low-density amorphous structure of InGaZnO4 at 4.75 grams per cubic centimetre, O atom (neighbours Zn at 2.00 Å (which has 4 O), Zn at 2.05 Å (4 O), In at 2.11 Å (6 O), In at 2.15 Å (5 O)), defect-free, quenched sample 6 by r2SCAN ΔSCF (remark: not checked against measurements; a learned potential made the glass) => O 1s BE shift vs. mean O BE of the defect-free film -0.26 eV